DFT results

When the thallium calcium oxide Tl2Ca4O5 (P-3m1, #164) is calculated with r²SCAN+rVV10, the elastic shear modulus is 39 GPa and the modulus of elasticity is 96 GPa.
We ran DFT-PBE on TmPt2B (P6222) and found that its elastic shear modulus is 52.6 GPa and its modulus of elasticity is 143 GPa.